DFT results

ordered SbBrCl0.5I1.5, 2D sheet / DFT (PBE) / nearest-neighbor distance averaged over all atoms: 2.853 Å / thickness t measured between outermost atomic centres: 3.742 Å / unit-cell parameter a: 7.418 Å / length of lattice vector b: 12.72 Å / average Sb-site bond length (6 nearest neighbors): 2.928 Å
ordered In0.5Sc0.5As2N3 [P3m1, no. 156], lattice fixed to that of InScAl4N6 / DFT (PBEsol) / nearest-neighbor distance averaged over all atoms: 1.939 Å / average As-site bond length (4 nearest neighbors): 2.058 Å
willemite-II Si3N4, ε = +2.4% along [001], all other strain components zero / DFT (PBE) / nearest-neighbor distance averaged over all atoms: 1.767 Å / shortest Si nearest-neighbour distance: 1.766 Å / maximum first-shell Si–neighbour separation r_max: 1.771 Å
Li2GeCrS6 [R3, no. 146], lattice fixed to that of Li2GeMoS6 / DFT (PBEsol) (remark: doubtful) / nearest-neighbor distance averaged over all atoms: 2.297 Å / average Cr-site bond length (6 nearest neighbors): 2.286 Å
RuPdNi2Ge4 [Pm, no. 6], under biaxial strain of +2.25% in the (100) plane, other dimensions fixed / DFT (PBE) / nearest-neighbor distance averaged over all atoms: 2.460 Å / shortest Ru nearest-neighbour distance: 2.412 Å / maximum first-shell Ru–neighbour separation r_max: 2.607 Å
Cs2CO3 [P6_3/mcm, no. 193], lattice fixed to that of Tl2CO3 / r2SCAN meta-GGA / nearest-neighbor distance averaged over all atoms: 1.819 Å / average Cs-site bond length (6 nearest neighbors): 2.881 Å
tetragonal HfO2, under biaxial strain of +2.25% in the (001) plane, other dimensions fixed / DFT-LDA / nearest-neighbor distance averaged over all atoms: 2.070 Å / shortest O nearest-neighbour distance: 2.070 Å / maximum first-shell O–neighbour separation r_max: 2.600 Å
wolframite NiWO4, under biaxial strain of -3% in the (100) plane, other dimensions fixed / DFT (PBEsol) / nearest-neighbor distance averaged over all atoms: 1.865 Å / shortest O nearest-neighbour distance: 1.811 Å / maximum first-shell O–neighbour separation r_max: 2.064 Å